Computed values

- distorted bare cubic TaN(100) surface, reaction Hf(NMe2)4 → Hf(NMe2)3* + NMe2* (Hf(NMe2)4 = tetrakis(dimethylamido)hafnium) at a full inhibitor layer of (dimethylamino)trimethylsilane (bound by SiMe3(NMe2) → SiC5H14N* + ½ H2; 1.9 per nm²), A = 1.54 nm² per cell: optB88-vdW//r2SCAN+rVV10 (remark: not checked against measurements; its electronic state is in doubt; the ideal slab's distortion is peculiar to this cell; the top is only an upper limit; the top may be a constrained point on the way into the layer; the top of the way in, as none of the reaction's own was located) apparent barrier (transition state vs. separated reactants) -0.41 eV, inhibitor-induced shift in transition-state energy (inhibited minus uninhibited surface, each at its best site) 2.44 eV